DFT-r2SCAN run on Zn2TaN3 (Cmc21, #36) finished: V/N = 12.6 Å^3/atom
r²SCAN and r²SCAN+rVV10 run on InGaAs2 (I-42d, #122) finished: ion-clamped dielectric constant = 12.3, ionic dielectric constant ε_ion = 2.48, optical index n = 3.51, birefringence = 0.016, R (below E_g) = 0.309, electronic polarizability = 19.0 Å³ per formula unit
HSE06 + spin-orbit coupling run on gamma′-GaSe (R-3m, #166), free carriers (electrons) finished: thermopower S with 1e+18 carriers/cm³ at 900 K = -553 μV/K, thermopower S with 1e+19 carriers/cm³ at 900 K = -368 μV/K, thermopower S with 1e+20 carriers/cm³ at 900 K = -230 μV/K, thermopower S with 1e+21 carriers/cm³ at 900 K = -110 μV/K
r²SCAN and PBEsol+U run on clerite (MnSb2S4) finished: frequency of the strongest IR mode = 109 cm⁻¹, integrated IR intensity (strongest peak) = 1111 km/mol, total infrared intensity = 4039 km/mol, maximum polar LO phonon wavenumber = 352 cm⁻¹